First-principles data

- AgCuHgSiS₄ (I4̄, tetragonal), chlorine replacing sulfur (Cl_{S}), 1 in 16: hybrid DFT (HSE06) calculated maximum gap around the Fermi energy 1.165 eV, calculated highest occupied to lowest unoccupied eigenvalue gap 0.000 eV
- Cd2Zn5S6Te (R3m), neutral S vacancy (site 2 of 6), 42-atom cell: DFT (r2SCAN) calculated maximum gap around the Fermi energy 0.408 eV, calculated highest occupied to lowest unoccupied eigenvalue gap 0.408 eV
- Ga₂Se₂Te (I4₁md, tetragonal), bismuth replacing gallium (Bi_{Ga}), 1 in 16: DD-PBE0 calculated maximum gap around the Fermi energy 2.273 eV, calculated highest occupied to lowest unoccupied eigenvalue gap 2.273 eV
- TeS (P2₁2₁2₁, orthorhombic), neutral vacant sulfur site (Va_{S}) (site 1 of 2), 32-atom cell: HSE06+D3(BJ) calculated maximum gap around the Fermi energy 1.399 eV, calculated highest occupied to lowest unoccupied eigenvalue gap 1.399 eV
- Ge₄SSe₃, tellurium replacing selenium (Te_{Se}) (site 1 of 2) in a sheet, 8.33% Te: HSEsol calculated maximum gap around the Fermi energy 1.452 eV, calculated highest occupied to lowest unoccupied eigenvalue gap 1.452 eV
- HfH2Se2 (P-1), neutral H vacancy, 35-atom cell: DFT (r2SCAN) calculated maximum gap around the Fermi energy 0.997 eV, calculated highest occupied to lowest unoccupied eigenvalue gap 0.000 eV
- Ga₄AlP₃As₂ (Cm, monoclinic), neutral aluminum antisite on the arsenic site (Al_{As}) (next to 2 Al and 2 Ga), 30-atom cell: PBEsol+D3(BJ) (remark: doubtful) calculated maximum gap around the Fermi energy 0.471 eV
- CuCdAlTe₃ (Cm, monoclinic), lead replacing copper (Pb_{Cu}), 1 in 6: hybrid DFT (HSE06) calculated maximum gap around the Fermi energy 1.156 eV, calculated highest occupied to lowest unoccupied eigenvalue gap 0.000 eV